Simulation summary

Hf3CaBa2O9 in Amm2 was studied in PBE, where its energy of formation equals -3.34 eV per atom.

the (110) rocksalt stannous telluride surface in Fm-3m (t_film = 6.8 Å) was studied in PBE, where its mean distance to the nearest neighbour equals 3.117 Å, its distance between the film's outermost nuclei equals 4.349 Å and its shortest distance between two atoms equals 3.092 Å.

Within r2SCAN, the (10-10) ZrSiC2 surface in P6_3mc (t_film = 8.5 Å) is found to have a surface energy of 1.31 J/m².

Within PBEsol, the (001) barium monosilicide surface in Cmcm (t_film = 4.1 Å) is found to have a work function of 2.27 eV.

Within PBE, GST-124 in R-3m (remark: doubtful) is found to have a density of states within about 0.2 eV of the Fermi level of 0.322 states/eV per atom.

CuAu-ordered Ga2AsP was studied in PBE, where its volume equals 22.2 Å³ per atom.

Within r2SCAN, the point defect Si_C⁰ (next to 1 Hf and 3 Si) in HfSiC2 in P6_3mc ((0001) biaxial strain ε = +0.8% (indexed on the ordered crystal's axes), 32 atoms per cell, elemental reference states) is found to have a defect formation energy of 0.93 eV.

An atomically thin sheet of Ta3Te2S4 was studied in LDA, where its work function equals 4.93 eV.

SnTiSi2O8 in P3m1 was studied in WC (remark: doubtful: it includes the strain energy of another functional's geometry), where its energy of mixing from TiSi3O8 and TiSn3O8 in the P3m1 structure equals 1.574 meV/atom.

Within PBE, the (0001) Zr3N2 surface in R-3c (t_film = 10.4 Å) is found to have a work function of 4.42 eV.

MoGeSi in I4mm was studied in revPBE, where its density of states within about 0.2 eV of the Fermi level equals 0.130 states/eV per atom.

GeSiO4 in F222 was studied in PBEsol, where its volume equals 9.6 Å³ per atom.